Computed values

r2SCAN meta-GGA predicts that IrSnSe (P21/c) has a formation energy of -0.46 eV/atom.

RPA@r2SCAN gives TiPtNiCd (I-4m2) (remark: doubtful: it includes the strain energy of another functional's geometry) a formation energy of -0.46 eV/atom.

HSE06 hybrid DFT gives NbTaN2 (Pmma) (1:1 superlattice) a volume of 10.5 Å³/atom.

DFT-LDA predicts that TiTaSi4 (F222) (1:1 superlattice) has a density of states within about 0.4 eV of the Fermi level of 0.286 states/eV per atom.

GGA-PBEsol gives GaAgPd2 (P4/mmm) a volume of 14.8 Å³/atom.

r2SCAN meta-GGA predicts that AlLu3O (Pm-3m) has a volume of 19.3 Å³/atom.

r2SCAN meta-GGA gives Ni3Nb (P63/mmc) a density of states within about 0.4 eV of the Fermi level of 0.561 states/eV per atom.

HSE06+D3 predicts that a 2D slab of BSe (double layer, 180° relative rotation, Se facing a hollow of the other layer) has an electron affinity of 2.73 eV.

r2SCAN+D3(BJ) gives VSeS (P-3m1) (4:4 superlattice) (remark: doubtful) a volume of 18.9 Å³/atom.

SevenNet-0 (machine-learned potential) predicts that Ir5W (Cmmm) has a volume of 14.8 Å³/atom.

WC predicts that Co2Cu (I4/mmm) has a computed band gap of 0.00 eV.

PET-OMat-S+D3(BJ) (machine-learned potential) predicts that HgCdTe2 (P3m1) (1:1 superlattice) has a bulk modulus of 41 GPa.